Computed values

DFT-r2SCAN run on ZrGe in P63/mmc, no. 194 finished: calculated density = 6.679 g/cm^3, mean nearest-neighbour distance = 2.745 Å, length of lattice vector a = 4.063 Å, lattice parameter c = 5.698 Å, Zr-site bond length averaged over the 6 nearest neighbours = 2.745 Å